Calculated properties

Ba4ZrTaRu2O12 in R-3m, no. 166, (0001) biaxial strain, ε = +1% by r2SCAN → net magnetic moment 0.1 μB per atom
Ga2Se2Te in I4_1md, no. 109, (001) biaxial strain, ε = +1.5% by PBEsol → hole mass (harmonic mean over directions) 0.397 m_e, energy relative to the unstrained cell 2.061 meV/atom, mean in-plane stress, positive in tension 0.854 GPa
IrCo3 in Imm2, no. 44, (001) biaxial strain, ε = -1.6% by PBEsol → calculated band gap 0.0 eV
SnTeS4 in P-1 by rev-vdW-DF2 → calculated band gap 0.8 eV
Ga8P7Sb in I-42m, no. 121, +1.6% (001) biaxial strain, out-of-plane dimension fixed by PBEsol → hole mass (harmonic mean over directions) 0.203 m_e, energy relative to the unstrained cell 5.460 meV/atom, mean in-plane stress, positive in tension 2.695 GPa
Ba4AsS3 in Pm-3m, no. 221 by rMS-RPBEl → formation energy -1.8 eV per atom
K2ZrTaC6 in Fm-3m, no. 225 by MACE-MPA-0 (machine-learned potential) → lowest optical phonon at the zone centre (negative if imaginary) -52.42 cm⁻¹
SnZnSe2 in P3m1 by BEEF-vdW → mean electron effective mass 0.15 electron masses
LaFeSnN in P4/nmm, no. 129, AFM stacking of FM (100) layers by PBEsol → density of states within about 0.4 eV of the Fermi level 0.666 states/eV per atom, largest spin moment on one atom 2.017 μB, energy relative to the ferromagnetic start 223.3 meV per Fe atom
LiNbCoAl in F-43m, no. 216, -0.8% uniaxial deformation along [110] by PBEsol → median energy of the optical transitions 2.155 eV, energy relative to the unstrained cell 0.692 meV/atom, uniaxial stress, positive in tension -2.067 GPa
LiSbSe2 in R-3m, no. 166 by PBEsol → bulk modulus 43 GPa
PbMgZn2Te4 in P3m1, no. 156 by r2SCAN → mean electron effective mass 0.71 electron masses
MgAg2SiSSe3 in Cm by HSE06 → calculated smallest direct gap 2.012 eV
Na2Lu2SbCl5 in I4/mmm, no. 139, pressurized to 1 GPa by PBE0-1/3 → calculated smallest direct gap 2.044 eV
VCoSi in R-3m, no. 166 by r2SCAN (remark: doubtful: the gap is so narrow that the bands may be inverted) → hole mass (harmonic mean over directions) 1.275 m_e
Ni2CoAl3 in P4/mmm, no. 123 by OFR2 (remark: doubtful: it includes the strain energy of another functional's geometry) → formation energy -0.6 eV per atom